With DFT-HSE06, we obtain for a Si vacancy with added H near the interface of Si4O5N2 on Si(001) (3.4 Å into the Si from interface 1) (remark: one site in one model; shallow levels aren't counted) a stable charge with the Fermi level at the VBM of Si of 1 e and a stable charge with the Fermi level at the CBM of Si of -1 e.

With transition-state theory with Eckart tunneling on ωB97M-V//ωB97X-D3(BJ), we obtain for the reaction of Al(CH₃)₃ with PH₃ to form Al(CH₃)₂(PH₂) and CH₄ in the gas phase (remark: this method missed its lab check on rates) a log10 of the rate constant in cm³ molecule⁻¹ s⁻¹ (100 °C, high-pressure limit) of -26.5, a log10 of the rate constant in cm³ molecule⁻¹ s⁻¹ (200 °C, high-pressure limit) of -23.7, a log10 of the rate constant in cm³ molecule⁻¹ s⁻¹ (300 °C, high-pressure limit) of -21.9 and a log10 of the rate constant in cm³ molecule⁻¹ s⁻¹ (400 °C, high-pressure limit) of -20.5.

Calculations on HfS2 (P-3m1) with P on 1.04% of the S sites (3.1×10²⁰ cm⁻³) (periodically doped bulk layered solid, neutral dopants, cell held at the pristine r2SCAN+rVV10 size and shape, no spin-orbit interaction) with r2SCAN on r2SCAN+rVV10 geometries (remark: not checked against measurements) yield a share of the conduction band edge on P of 0.1 % and a spin splitting of the conduction band edge (minority minus majority) of 0.005 eV.

Calculations on substitutional N on an O site near the amorphous HfO₂/amorphous InGaZn₄O₇ interface (layer: amorphous InGaZn₄O₇, distance from interface 2: 6.5 Å, bonded atoms: 1 Ga + 1 In + 2 Zn) with DFT-HSE06 (remark: one site in one model) yield a net spin moment (charge state +5) of 0.00 μB, a length of the N atom's shortest bond, to O (charge state +5) of 1.202 Å and an intrinsic atomic orbital (IAO) charge of the N atom (charge state +5) of 0.36 e.

Calculations on Ge_Ga–F_N in GaN (spin magnetic moments of 0 and 1 μB in charge states +3 and +2, respectively) with DFT-r2SCAN (remark: one charge is never the lowest (negative U); the pair isn't bound at some charges; one vibration describes it poorly; such values missed their lab check) yield a Huang Rhys factor (charge +3, from the geometry of charge +2) of 36, an effective phonon energy (charge +3, along the +3/+2 configuration coordinate) of 33 meV and an effective phonon energy (charge +2, along the +3/+2 configuration coordinate) of 32 meV.

Calculations on Ga-doped polar orthorhombic Hf₀.₅Zr₀.₅O₂ (Pca2₁) with Ga on 12.5% of cation sites and charge-compensating vacancies on 3.12% of O sites ((001)-oriented film at -2% epitaxial strain, biaxial, one Hf₁₄Zr₁₄Ga₄O₆₂ special quasirandom structure, uniform switching through the Pbcm phase, oxygen ions passing through the cation planes) with DFT-r2SCAN (remark: not checked against measurements; includes an atom's hop to another site) yield a switching barrier of 126.5 meV per formula unit, an energy of the reversed state relative to the start, with the dopants left in place of 17.8 meV per formula unit and a spontaneous polarization (half the charge switched along c) of 75.8 μC/cm².

Calculations on interstitial Pt in WN [Pm-3m] with PBEsol on r2SCAN geometries (remark: not checked against measurements; it pushes an atom of W off its site) yield a solution energy (against bulk Pt) of 3.49 eV.

With r2SCAN on r2SCAN+rVV10 geometries, we obtain for the adsorbed product of the step O-H* + O-Hf(NEtMe)3* → (O)2Hf(NEtMe)2* + HNEtMe (earlier: Hf(NEtMe)4 binds at O-H and loses NEtMe as HNEtMe) on hydroxylated monoclinic ZrO2(001), with 7.5 bridging OH per nm² (coverage 0.93 per nm²) (remark: the product may have lower forms) a shift of the vacuum level by the adsorbate (relative to the adsorbate-free surface) of -0.51 eV.

Calculations on a 4-atom Rh cluster on α-cristobalite SiO2(101) with 4.9 single silanols per nm² (lowest form found, unreacted with the surface) with DFT-PBEsol (remark: the same calculation in r2SCAN+rVV10 missed its lab check; may include a change of the surface itself; the intact adatom is only metastable; rests on an intact structure that is metastable against reacting with the surface) yield a binding energy per atom against isolated adatoms (positive if bound) of 1.71 eV and an energy to detach one atom as an isolated adatom of 2.94 eV.

Calculations on a Pb_Zn center in ZnInGaO₄ [R3m] (ordered cell, defect charge +2) with DFT-HSE06 (remark: its small supercell probably lowers the symmetry) yield a distance from Pb to O (the 3 nearest O) of 2.06 Å, a stretching force constant between Pb and O (the 3 nearest O) of 13.4 eV/Å², a distance from Pb to O (the 4th nearest O) of 2.06 Å, a stretching force constant between Pb and O (the 4th nearest O) of 12.7 eV/Å², a distance from Pb to O (the 5th nearest O) of 2.36 Å and a stretching force constant between Pb and O (the 5th nearest O) of 1.3 eV/Å².

With HSE06 on r2SCAN geometries, we obtain for an O atom (bonded to 1 Ga and 2 Zn at 1.82 to 1.95 Å) (the 3rd highest in coupling of 3 such) in amorphous Ga-Zn-O with Ga:Zn = 1:1 (quenched structure 5, no defects) (remark: such values missed their lab check; a learned potential made the glass) a quadrupole coupling C_Q of ¹⁷O of 4.11 MHz.

With DFT-HSE06, we obtain for a Ptᵢ center in rhombohedral YOF (remark: a lower state may be missing; spin-orbit coupling matters here, and is left out; less sure for a partly filled d or f shell; the host's gap may be too narrow; this method missed its lab check) a transition level above valence band (+4/+2) of 1.76 eV, a transition level below conduction band (+4/+2) of 4.88 eV, a transition level above valence band (+2/0) of 3.11 eV and a transition level below conduction band (+2/0) of 3.53 eV.